An O atom (neighbours In at 2.12 Å (which has 4 O), Ga at 2.12 Å (6 O), In at 2.13 Å (6 O), In at 2.42 Å (6 O); 2.21 Å from the defect) at an O vacancy (charge +2; the missing O was bonded to 3 In and 1 Ga; nearest metals In at 2.1 Å, Ga at 2.3 Å, In at 2.5 Å, In at 3.0 Å and Ga at 3.3 Å) in amorphous InGaZnO₄ was studied in LAK on r²SCAN geometries (remark: such values missed their lab check; a learned potential made the glass; includes a lasting rearrangement of the glass), where its quadrupole coupling C_Q of ¹⁷O equals -2.77 MHz and its field-gradient asymmetry η equals 0.32.